We ran PBE0-D3(BJ) on r²SCAN+rVV10 geometries on the reaction Y-O + H2O → Y-OH + H-O of one molecule with one Y-O bond in non-crystalline Y2Si2O7 (at one 2.26 Å bond picked for a low product, with the attacked Y bonded to 8 O, and the leaving O to 1 Si and 2 Y at angles of 98° and 141° to the bond) (remark: a learned potential made the glass; the attacked bond doesn't fully break; a higher saddle may lie on the way) and found that its calculated E_g(Γ) at the transition state is 6.81 eV.
When the reaction Al-O + CH3OH → Al-OCH3 + H-O of one molecule with one Al-O bond in non-crystalline Al2O3 (attack at the Al of one AlO5 unit, 1.77 Å bond taken as typical, leaving O shared by 3 Al at 127° and 130° to this bond) is calculated with PBE0-D3(BJ) on r²SCAN+rVV10 geometries (remark: a learned potential made the glass; the molecule splits at another bond first), the calculated zone-center band gap of the reacted supercell is 6.39 eV.
We ran PBE0-D3(BJ) on r²SCAN+rVV10 geometries on the reaction P=O + NH3 → P(NH2)-OH of one molecule with one P=O bond in glassy phosphosilicate network of composition Si32P4O74 with 0.125 P atoms per Si (at a 1.46 Å bond chosen as representative, where the P under attack has four O neighbors at 1.46, 1.55, 1.57 and 1.57 Å and the O of the double bond is bonded to 1 P) (remark: the glass is a bond-switching model) and found that its calculated zone-center band gap of the bare supercell before adding the molecule is 7.85 eV, its calculated zone-center band gap of the supercell with the intact molecule next to the reaction site is 7.72 eV, its calculated E_g(Γ) at the transition state is 6.89 eV and its calculated zone-center band gap of the reacted supercell is 7.63 eV.
We ran PBE0-D3(BJ) on r²SCAN+rVV10 geometries on the reaction Si-C + CH3OH → Si-OCH3 + H-C of one molecule with one Si-C bond in hydrogenated amorphous silicon carbonitride (SiCN:H) with 39% H (modelled as Si36N22C28H54) (at one 1.87 Å bond picked as typical, with the attacked Si bonded to 1 N and 3 C, and the leaving C to 2 H and 2 Si at angles of 105°, 113° and 117° to the bond) (remark: the glass is a bond-switching model) and found that its calculated zone-center band gap of the bare supercell before adding the molecule is 5.49 eV, its calculated zone-center band gap of the supercell with the intact molecule next to the reaction site is 5.54 eV, its calculated E_g(Γ) at the transition state is 5.46 eV and its calculated zone-center band gap of the reacted supercell is 5.71 eV.
When the reaction Si-O + HBr → Si-Br + H-O of one molecule with one Si-O bond in OSG (SiCOH) with two methyl groups per three Si atoms (modeled as Si27C18O45H54) (for one representative 1.62 Å Si–O bond, attacked Si coordinated by 4 O, leaving O by 2 Si, Si–O–Si angle 139°) is calculated with PBE0-D3(BJ) on r²SCAN+rVV10 geometries (remark: the glass is a bond-switching model), the calculated zone-center band gap of the bare supercell before adding the molecule is 7.97 eV, the calculated zone-center band gap of the supercell with the intact molecule next to the reaction site is 7.55 eV, the calculated E_g(Γ) at the transition state is 6.61 eV and the calculated zone-center band gap of the reacted supercell is 7.79 eV.
When the reaction Si-H + HBr → Si-Br + H2 of one molecule with one Si-H bond in amorphous SiN:H containing 20 at.% hydrogen (modeled as Si44N62H26) (for a single 1.48 Å bond chosen for its low-energy transition state, bond lengths at the attacked atom Si–H 1.48 Å and Si–N 1.74, 1.75 and 1.78 Å, departing H bound to 1 Si) is calculated with PBE0-D3(BJ) on r²SCAN+rVV10 geometries (remark: the glass is a bond-switching model), the calculated zone-center band gap of the bare supercell before adding the molecule is 5.20 eV, the calculated zone-center band gap of the supercell with the intact molecule next to the reaction site is 5.19 eV, the calculated E_g(Γ) at the transition state is 4.93 eV and the calculated zone-center band gap of the reacted supercell is 5.26 eV.
When the reaction Zr-O + H2 → Zr-H + H-O of one molecule with one Zr-O bond in amorphous ZrO2 (at one 2.12 Å bond picked as typical, with the attacked Zr bonded to 7 O, and the leaving O to 3 Zr at angles of 107° and 108° to the bond) is calculated with PBE0-D3(BJ) on r²SCAN+rVV10 geometries (remark: a learned potential made the glass; the attacked bond doesn't fully break), the calculated E_g(Γ) at the transition state is 5.23 eV and the calculated zone-center band gap of the reacted supercell is 5.40 eV.
When the reaction P-O + NH3 → P-NH2 + H-O of one molecule with one P-O bond in BPSG with an atomic ratio B:P:Si = 3:2:14 (modeled as Si28B6P4O75) (single representative site, bond length 1.56 Å, bond angle 151° at the leaving O, nearest neighbors 4 O for the attacked P and 1 P and 1 Si for the leaving O) is calculated with PBE0-D3(BJ) on r²SCAN+rVV10 geometries (remark: the glass is a bond-switching model; the highest of 2 saddles; the H passes by way of another atom; a higher saddle may lie on the way), the calculated E_g(Γ) at the transition state is 6.93 eV.
We ran PBE0-D3(BJ) on r²SCAN+rVV10 geometries on the reaction Al-O + H2O → Al-OH + H-O of one molecule with one Al-O bond in non-crystalline Al2SiO5 (attack at the Al of one AlO4 unit, 1.81 Å bond taken as typical, leaving O shared by 3 Al at 110° and 115° to this bond) (remark: a learned potential made the glass; the attacked bond doesn't fully break) and found that its calculated E_g(Γ) at the transition state is 6.45 eV and its calculated zone-center band gap of the reacted supercell is 6.66 eV.
When the reaction Ta-O + NH3 → Ta-NH2 + H-O of one molecule with one Ta-O bond in non-crystalline Ta2O5 (attack at the Ta of one TaO6 unit, 2.07 Å bond taken as typical, leaving O shared by 3 Ta at 106° and 106° to this bond) is calculated with PBE0-D3(BJ) on r²SCAN+rVV10 geometries (remark: a learned potential made the glass; the attacked bond doesn't fully break), the calculated zone-center band gap of the reacted supercell is 5.49 eV.
We ran PBE0-D3(BJ) on r²SCAN+rVV10 geometries on the reaction Si-N + NH3 → Si-NH2 + H-N of one molecule with one Si-N bond in non-crystalline SiBCN with 8 atom % H (represented by Si28B24N54C8H10) (one 1.71 Å bond picked for low TS energy and forming Si–N–Si angles of 112° and 114°, with 2 N and 1 C on the attacked Si and 3 Si on the leaving N) (remark: the glass is a bond-switching model; this glass's gap and easiest reactions may be those of defects; the attacked bond doesn't fully break) and found that its calculated E_g(Γ) at the transition state is 4.05 eV and its calculated zone-center band gap of the reacted supercell is 4.08 eV.
We ran r²SCAN+rVV10 on the reaction Si-Si + H2O → Si-OH + H-Si of one molecule with one Si-Si bond in hydrogenated a-Si containing 10 atomic percent hydrogen (represented by H12Si108) (at one 2.43 Å bond picked for a low transition state and for a low product, with the attacked Si bonded to 4 Si, and the leaving Si to 4 Si at angles of 62°, 91° and 119° to the bond) (remark: a learned potential made the glass) and found that its calculated zone-center band gap of the bare supercell before adding the molecule is 1.17 eV, its calculated zone-center band gap of the supercell with the intact molecule next to the reaction site is 1.16 eV and its calculated zone-center band gap of the reacted supercell is 1.17 eV.
When the reaction Hf-O + NH3 → Hf-NH2 + H-O of one molecule with one Hf-O bond in non-crystalline HfSiO4 (single reaction site picked for a low TS: breaking bond 1.93 Å, first shell of attacked Hf 6 O, first shell of leaving O 2 Hf, angle at leaving atom 144°) is calculated with r²SCAN+rVV10 (remark: a learned potential made the glass), the calculated zone-center band gap of the bare supercell before adding the molecule is 4.76 eV and the calculated zone-center band gap of the supercell with the intact molecule next to the reaction site is 4.63 eV.
We ran PBE0-D3(BJ) on r²SCAN+rVV10 geometries on the reaction Zn-O + H2O → Zn-OH + H-O of one molecule with one Zn-O bond in non-crystalline InGaZnO4 (at a representative 1.98 Å Zn–O bond, attacked Zn coordinated by 4 O, leaving O by 3 Zn and 1 In at 86°, 109° and 114° to the bond) (remark: a learned potential made the glass) and found that its calculated zone-center band gap of the bare supercell before adding the molecule is 3.24 eV.
We ran PBE0-D3(BJ) on r²SCAN+rVV10 geometries on the reaction Si-O + H2O → Si-OH + H-O of one molecule with one Si-O bond in non-crystalline Si2N2O (for one 1.63 Å Si–O bond selected for low transition-state energy, attacked Si coordinated by 3 O and 1 N, leaving O by 2 Si, Si–O–Si angle 122°) (remark: a learned potential made the glass) and found that its calculated zone-center band gap of the bare supercell before adding the molecule is 5.91 eV and its calculated zone-center band gap of the supercell with the intact molecule next to the reaction site is 5.90 eV.
We ran PBE0-D3(BJ) on r²SCAN+rVV10 geometries on the reaction Si-O + H2O → Si-OH + H-O of one molecule with one Si-O bond in amorphous CaMgSi2O6 (at one 1.61 Å bond picked for a low transition state, with the attacked Si bonded to 4 O, and the leaving O to 1 Si and 3 Ca at angles of 94°, 105° and 136° to the bond) (remark: a learned potential made the glass; the highest of 2 saddles; the attacked bond doesn't fully break) and found that its calculated E_g(Γ) at the transition state is 6.71 eV.
When the reaction Si-O + HF → Si-F + H-O of one molecule with one Si-O bond in borosilicate glass with four B to 15 Si (modelled as Si30B8O72) (at one 1.63 Å bond picked for a low product, with the attacked Si bonded to 4 O, and the leaving O to 1 B and 1 Si at an angle of 137° to the bond) is calculated with PBE0-D3(BJ) on r²SCAN+rVV10 geometries (remark: the glass is a bond-switching model), the calculated zone-center band gap of the bare supercell before adding the molecule is 8.28 eV, the calculated zone-center band gap of the supercell with the intact molecule next to the reaction site is 8.23 eV, the calculated E_g(Γ) at the transition state is 8.27 eV and the calculated zone-center band gap of the reacted supercell is 8.36 eV.
We ran PBE0-D3(BJ) on r²SCAN+rVV10 geometries on the reaction Ga-O + H2O → Ga-OH + H-O of one molecule with one Ga-O bond in non-crystalline Ga2O3 (attack at the Ga of one GaO4 unit, 1.82 Å bond taken as typical, leaving O shared by 3 Ga at 119° and 133° to this bond) (remark: a learned potential made the glass; the attacked bond doesn't fully break) and found that its calculated E_g(Γ) at the transition state is 4.38 eV and its calculated zone-center band gap of the reacted supercell is 4.38 eV.
When the reaction Si-O + H2 → Si-H + H-O of one molecule with one Si-O bond in non-crystalline SiOCN with 11 atom % H (represented by Si40O40N18C10H14) (attack on one representative Si center with 2 O, 1 N and 1 C neighbors, breaking its 1.63 Å bond to the O that bridges 2 Si at 126°) is calculated with PBE0-D3(BJ) on r²SCAN+rVV10 geometries (remark: the glass is a bond-switching model; the attacked bond doesn't fully break), the calculated E_g(Γ) at the transition state is 6.34 eV and the calculated zone-center band gap of the reacted supercell is 6.07 eV.
We ran PBE0-D3(BJ) on r²SCAN+rVV10 geometries on the reaction Si-H + HCl → Si-Cl + H2 of one molecule with one Si-H bond in amorphous SiC:H with a hydrogen content of 42 at.% (simulation cell Si40C44H60) (one representative bond, length 1.51 Å, reacting Si center with 1 H and 3 C neighbors, departing H with 1 Si) (remark: the glass is a bond-switching model) and found that its calculated zone-center band gap of the bare supercell before adding the molecule is 4.57 eV, its calculated zone-center band gap of the supercell with the intact molecule next to the reaction site is 4.55 eV, its calculated E_g(Γ) at the transition state is 4.13 eV and its calculated zone-center band gap of the reacted supercell is 4.54 eV.
When the reaction Si-C + H2O → Si-OH + H-C of one molecule with one Si-C bond in organosilicate glass (SiCOH) with CH2 as a quarter of its bridges (modelled as Si32C16O48H32) (at one 1.87 Å bond picked for a low product, with the attacked Si bonded to 2 O and 2 C, and the leaving C to 2 H and 2 Si at angles of 107°, 111° and 116° to the bond) is calculated with PBE0-D3(BJ) on r²SCAN+rVV10 geometries (remark: the glass is a bond-switching model), the calculated zone-center band gap of the bare supercell before adding the molecule is 7.13 eV, the calculated zone-center band gap of the supercell with the intact molecule next to the reaction site is 7.17 eV, the calculated E_g(Γ) at the transition state is 7.13 eV and the calculated zone-center band gap of the reacted supercell is 7.31 eV.
When the reaction Si-N + H2S → Si-SH + H-N of one molecule with one Si-N bond in non-crystalline Si3N4 (breaking one 1.65 Å bond picked so that both TS and product lie low in energy, where the target Si has 4 bonds to N and the outgoing N has 3 to Si, the breaking one meeting the others at 118° and 132°) is calculated with PBE0-D3(BJ) on r²SCAN+rVV10 geometries (remark: a learned potential made the glass), the calculated zone-center band gap of the bare supercell before adding the molecule is 4.89 eV.
When the reaction Ge-O + HF → Ge-F + H-O of one molecule with one Ge-O bond in non-crystalline GeO2 (for one representative 1.75 Å Ge–O bond, attacked Ge coordinated by 4 O, leaving O by 2 Ge, Ge–O–Ge angle 132°) is calculated with PBE0-D3(BJ) on r²SCAN+rVV10 geometries (remark: a learned potential made the glass), the calculated zone-center band gap of the bare supercell before adding the molecule is 5.89 eV and the calculated zone-center band gap of the supercell with the intact molecule next to the reaction site is 5.91 eV.
When the reaction C=C + HF → C(F)-CH of one molecule with one C=C bond in amorphous C96H54 (a-C:H, [H] = 36 at.%) (at one 1.34 Å bond picked as typical, with the attacked C bonded to 3 C, and the double bond's other C to 1 H and 2 C at angles of 118° and 118° to the bond) is calculated with PBE0-D3(BJ) on r²SCAN+rVV10 geometries (remark: the glass is a bond-switching model), the calculated zone-center band gap of the bare supercell before adding the molecule is 3.52 eV, the calculated zone-center band gap of the supercell with the intact molecule next to the reaction site is 3.38 eV, the calculated E_g(Γ) at the transition state is 3.01 eV and the calculated zone-center band gap of the reacted supercell is 3.46 eV.
When the reaction Si-O + H2O → Si-OH + H-O of one molecule with one Si-O bond in amorphous Zn2SiO4 (at one 1.65 Å bond picked as typical, with the attacked Si bonded to 4 O, and the leaving O to 1 Si and 2 Zn at angles of 117° and 134° to the bond) is calculated with PBE0-D3(BJ) on r²SCAN+rVV10 geometries (remark: a learned potential made the glass), the calculated zone-center band gap of the bare supercell before adding the molecule is 4.85 eV, the calculated zone-center band gap of the supercell with the intact molecule next to the reaction site is 4.91 eV and the calculated zone-center band gap of the reacted supercell is 4.76 eV.
When the reaction Si-N + HF → Si-F + H-N of one molecule with one Si-N bond in Si-rich hydrogenated amorphous silicon nitride (a-SiN:H, 13 at.% H, Si52N56H16 supercell) (for one typical Si–N bond of length 1.75 Å, Si bound to 1 H and 3 N, departing N bound to 3 Si, Si–N–Si angles of 108° and 125° to this bond) is calculated with PBE0-D3(BJ) on r²SCAN+rVV10 geometries (remark: the glass is a bond-switching model), the calculated zone-center band gap of the bare supercell before adding the molecule is 3.99 eV and the calculated zone-center band gap of the supercell with the intact molecule next to the reaction site is 3.99 eV.
When the reaction Sr-O + H2O → Sr-OH + H-O of one molecule with one Sr-O bond in non-crystalline SrTiO3 (at a representative 2.59 Å Sr–O bond, with the attacked Sr coordinated by 7 O, and the leaving O by 1 Ti and 3 Sr at 89°, 97° and 110° to that bond) is calculated with PBE0-D3(BJ) on r²SCAN+rVV10 geometries (remark: a learned potential made the glass; the attacked bond doesn't fully break), the calculated E_g(Γ) at the transition state is 5.27 eV and the calculated zone-center band gap of the reacted supercell is 5.20 eV.
We ran PBE0-D3(BJ) on r²SCAN+rVV10 geometries on the reaction La-O + NH3 → La-NH2 + H-O of one molecule with one La-O bond in amorphous LaAlO3 (at one 2.45 Å bond picked as typical, with the attacked La bonded to 6 O, and the leaving O to 1 Al and 3 La at angles of 99°, 112° and 121° to the bond) (remark: a learned potential made the glass) and found that its calculated zone-center band gap of the bare supercell before adding the molecule is 5.87 eV and its calculated zone-center band gap of the supercell with the intact molecule next to the reaction site is 5.91 eV.
When the reaction Al-N + HCl → Al-Cl + H-N of one molecule with one Al-N bond in non-crystalline AlN (at one 1.86 Å bond picked for a low transition state and for a low product, with the attacked Al bonded to 4 N, and the leaving N to 4 Al at angles of 86°, 107° and 162° to the bond) is calculated with PBE0-D3(BJ) on r²SCAN+rVV10 geometries (remark: a learned potential made the glass), the calculated zone-center band gap of the bare supercell before adding the molecule is 4.21 eV.
When the reaction Si-O + HF → Si-F + H-O of one molecule with one Si-O bond in Si22C22O33H66 model of organosilicate glass (SiCOH) with a methyl-to-silicon ratio of 1 (attack at the Si of one SiO3C1 unit, 1.62 Å bond taken as typical, leaving O shared by 2 Si with a bridging angle of 150°) is calculated with PBE0-D3(BJ) on r²SCAN+rVV10 geometries (remark: the glass is a bond-switching model), the calculated zone-center band gap of the bare supercell before adding the molecule is 7.60 eV, the calculated zone-center band gap of the supercell with the intact molecule next to the reaction site is 7.67 eV, the calculated E_g(Γ) at the transition state is 7.66 eV and the calculated zone-center band gap of the reacted supercell is 7.55 eV.
We ran PBE0-D3(BJ) on r²SCAN+rVV10 geometries on the reaction Ti-O + NH3 → Ti-NH2 + H-O of one molecule with one Ti-O bond in non-crystalline TiO2 (for one representative 1.82 Å Ti–O bond, attacked Ti coordinated by 5 O, leaving O by 2 Ti, Ti–O–Ti angle 146°) (remark: a learned potential made the glass) and found that its calculated zone-center band gap of the bare supercell before adding the molecule is 4.96 eV and its calculated zone-center band gap of the supercell with the intact molecule next to the reaction site is 4.72 eV.
When the reaction Si-O + H2O → Si-OH + H-O of one molecule with one Si-O bond in non-crystalline SiOₓ of composition x = 1.5 (Si44O66 cell) (for one representative 1.6 Å Si–O bond, attacked Si coordinated by 4 O, leaving O by 2 Si, Si–O–Si angle 156°) is calculated with PBE0-D3(BJ) on r²SCAN+rVV10 geometries (remark: the glass is a bond-switching model; the attacked bond doesn't fully break; a higher saddle may lie on the way), the calculated E_g(Γ) at the transition state is 4.46 eV.